## AlInZn$_3$O$_6$ (space group R3m, #160), neutral O vacancy (site 6 of 6), 33-site supercell
PBEsol results
mean outward shift of the defect site's first shell of neighbours: -0.115 Å
largest shift of a host atom: 0.253 Å